Calculated properties

With optPBE-vdW, we obtain for Pt2ZrTeSe5 (Cm) a directionally averaged hole effective mass (harmonic mean) of 0.738 mₑ.
With r2SCAN, we obtain for Al6As5GaP2 (Imm2) a directionally averaged hole effective mass (harmonic mean) of 0.311 mₑ.
With HSE06+D3(BJ), we obtain for GdH2I4La (C2/m) a directionally averaged hole effective mass (harmonic mean) of 1.163 mₑ and a maximum local spin moment of 6.973 μ_B.
Calculations on RbAgSiCl6 (P312) with LDA (remark: doubtful) yield a directionally averaged hole effective mass (harmonic mean) of 3.490 mₑ.
With TM, we obtain for Mg2O4SnZn (P2/m) (remark: doubtful) a directionally averaged hole effective mass (harmonic mean) of 1.032 mₑ.
Calculations on CuGaO6Si2 (R3) (+1% biaxial strain in the (0001) plane) with rSCAN (remark: doubtful) yield a directionally averaged hole effective mass (harmonic mean) of 4.485 mₑ.
With rev-vdW-DF2, we obtain for CF2Sc2 (R-3m) (remark: doubtful) a directionally averaged hole effective mass (harmonic mean) of 1.070 mₑ.
Calculations on gallium tantalate (GaTaO4) (Cmmm) with PBEsol yield a directionally averaged hole effective mass (harmonic mean) of 1.756 mₑ, an isotropic shear modulus μ (Hill approximation) of 101.5 GPa, an E_VRH of 261.5 GPa, a Voigt-Reuss-Hill Poisson ratio ν_VRH of 0.288 and an aggregate compressional wave velocity V_P of 6.540 km s⁻¹.
Calculations on GeO6SiSn (P1) with PBEsol (remark: doubtful) yield a directionally averaged hole effective mass (harmonic mean) of 3.977 mₑ.
With HSE06+D3, we obtain for C6H16O4P2 (P-1) (remark: doubtful) a directionally averaged hole effective mass (harmonic mean) of 1.719 mₑ.
Calculations on BGaN2 (Pmma) with LDA (remark: doubtful) yield a directionally averaged hole effective mass (harmonic mean) of 0.785 mₑ.
Calculations on AgF6Na2Tl (R3) (at 5 GPa) with PBEsol (remark: doubtful) yield a directionally averaged hole effective mass (harmonic mean) of 9.016 mₑ.